{"formula": "AuSc6S4", "sg": "Cmcm", "xc": "r²SCAN", "resistivity × MFP, worst axis [×10⁻¹⁶ Ω m²]": 36.0}